Simulation summary

r2SCAN gives LaPdGe2 (Cmcm) an interband imaginary permittivity ε″ at 0.5 eV of 46, an interband imaginary permittivity ε″ at 0.75 eV of 44, an interband imaginary permittivity ε″ at 1 eV of 29, an interband imaginary permittivity ε″ at 1.25 eV of 19, an interband imaginary permittivity ε″ at 1.5 eV of 17 and an interband imaginary permittivity ε″ at 2 eV of 15.

r2SCAN predicts that tetragonal Ni5RhZn4 (#123) has an interband imaginary permittivity ε″ at 0.5 eV of 108, an interband imaginary permittivity ε″ at 0.75 eV of 43, an interband imaginary permittivity ε″ at 1 eV of 34, an interband imaginary permittivity ε″ at 1.25 eV of 29, an interband imaginary permittivity ε″ at 1.5 eV of 26 and an interband imaginary permittivity ε″ at 2 eV of 19.

r2SCAN predicts that orthorhombic TaPd2 (#71) has an interband imaginary permittivity ε″ at 3 eV of 19 and an interband imaginary permittivity ε″ at 5 eV of 12.

r2SCAN gives cubic Tb4Rh7Sb6 (#229) an interband imaginary permittivity ε″ at 0.5 eV of 37, an interband imaginary permittivity ε″ at 0.75 eV of 37, an interband imaginary permittivity ε″ at 1 eV of 27, an interband imaginary permittivity ε″ at 1.25 eV of 28, an interband imaginary permittivity ε″ at 1.5 eV of 23 and an interband imaginary permittivity ε″ at 2 eV of 19.

r2SCAN predicts that monoclinic Ba3Mg7Zn4 (#12) has an interband imaginary permittivity ε″ at 0.5 eV of 110, an interband imaginary permittivity ε″ at 0.75 eV of 62, an interband imaginary permittivity ε″ at 1 eV of 41, an interband imaginary permittivity ε″ at 1.25 eV of 35, an interband imaginary permittivity ε″ at 1.5 eV of 26 and an interband imaginary permittivity ε″ at 2 eV of 14.

r2SCAN gives orthorhombic SrPt (#63) an interband imaginary permittivity ε″ at 3 eV of 12 and an interband imaginary permittivity ε″ at 5 eV of 5.8.

r2SCAN predicts that hexagonal Mg2Ga (#190) has an interband imaginary permittivity ε″ at 3 eV of 11 and an interband imaginary permittivity ε″ at 5 eV of 2.0.

r2SCAN gives MgOs3B4 (Cmcm) an interband imaginary permittivity ε″ at 0.5 eV of 34, an interband imaginary permittivity ε″ at 0.75 eV of 19, an interband imaginary permittivity ε″ at 1 eV of 8.7, an interband imaginary permittivity ε″ at 1.25 eV of 8.5, an interband imaginary permittivity ε″ at 1.5 eV of 12 and an interband imaginary permittivity ε″ at 2 eV of 12.

r2SCAN predicts that Y4Au2In5 (P2/m) has an interband imaginary permittivity ε″ at 0.5 eV of 67, an interband imaginary permittivity ε″ at 0.75 eV of 46, an interband imaginary permittivity ε″ at 1 eV of 35, an interband imaginary permittivity ε″ at 1.25 eV of 24, an interband imaginary permittivity ε″ at 1.5 eV of 18 and an interband imaginary permittivity ε″ at 2 eV of 17.

r2SCAN predicts that orthorhombic Cu4In3Sn (#25) has an interband imaginary permittivity ε″ at 3 eV of 9.6 and an interband imaginary permittivity ε″ at 5 eV of 4.5.

r2SCAN predicts that rhombohedral Ca2Al7 (#166) has an interband imaginary permittivity ε″ at 0.5 eV of 165, an interband imaginary permittivity ε″ at 0.75 eV of 72, an interband imaginary permittivity ε″ at 1 eV of 45, an interband imaginary permittivity ε″ at 1.25 eV of 39, an interband imaginary permittivity ε″ at 1.5 eV of 37 and an interband imaginary permittivity ε″ at 2 eV of 26.

r2SCAN gives orthorhombic MgRh2Pt (#74) an interband imaginary permittivity ε″ at 3 eV of 10 and an interband imaginary permittivity ε″ at 5 eV of 5.8.